DFT results

CrCa5N5 (Pbcm)
functional: r²SCAN
max. atomic-sphere spin moment m_s: 0.73 Bohr magnetons
average spin splitting within 1 eV below the valence band maximum: 0.001 eV
average spin splitting in the lowest 1 eV of unoccupied states: 0.008 eV
stabilization energy of the best altermagnetic state over the best competing magnetic state: 0.4 meV per magnetic atom

SnCu2LaSb (P4/nmm)
functional: r²SCAN
DOS at E_F with SOC: 0.10 per eV per atom

SnPt4Sb3 (Pmm2)
functional: r²SCAN
heat of formation: -0.48 eV per atom

Y4SbTe3 (I4/mmm)
functional: r2SCAN+rVV10
reflectivity (450 nm): 25 %
reflectivity (550 nm): 19 %
reflectivity (633 nm): 14 %
reflectivity (650 nm): 14 %

La8Sb3Te4S (R-3m), 121Sb Mössbauer spectrum
functional: r2SCAN+rVV10
δ(Sb) relative to InSb: 1.19 mm/s
Sb quadrupole coupling constant: 0.58 mm/s
EFG tensor eigenvalue V_zz for Sb: -1.32 ×10²¹ V/m²
EFG asymmetry parameter η at the Sb site: 0.67

AgBr5 (P21/m)
functional: r2SCAN+rVV10 shifted to the HSE06 gap
refractive index at 47° from [001] at a wavelength of 589 nm: 1.76
principal refractive index at 589 nm (33° from a): 3.01
index of refraction for b-polarized light (589 nm): 3.20

C3H6N6O (P21/c)
functional: r2SCAN+rVV10
Bader partial charge averaged over C sites: 0.73 e
Bader partial charge averaged over H sites: 0.10 e
Bader partial charge averaged over O sites: -0.54 e
Bader partial charge averaged over N sites: -0.37 e

ZnCoNaH6 (P312)
functional: r²SCAN
conduction-band density-of-states effective mass: 1.5 m_e
effective density of states at the conduction band edge at 300 K: 4.7e+19 cm⁻³
energy of the next conduction band above the lowest one: 1.37 eV
effective hole mass: 3.5 m_e
hole DOS effective mass: 4.8 m_e
effective density of states in the valence band at 300 K: 2.7e+20 cm⁻³